Calculated properties

| crystal | space group | theory | R at λ = 450 nm [%] | R at λ = 550 nm [%] | R at λ = 633 nm [%] | R at λ = 650 nm [%] |
|---|---|---|---|---|---|---|
| Ca2CuGa2 | No. 12 | r2SCAN | 55 | 56 | 61 | 62 |